Simulation summary

AcSBr (space group P63mc) by r²SCAN → magnetic moment 0.00 μB/atom